Crystal; Symmetry; Functional; Remark; ΔEf [eV/atom]
Sn5ZnSe5Te; Pmm2; SevenNet-l3i5 (machine-learned potential); -; -0.4
V2CrMn; No. 123; HSE06; -; 0.4
La6TiNbBi10; No. 162; TM; doubtful: it includes the strain energy of another functional's geometry; -0.8
SnPbGe3Si; Cc; PBEsol; doubtful: it relaxed to a cell whose proportions differ from the given one's by over 8%; 0.2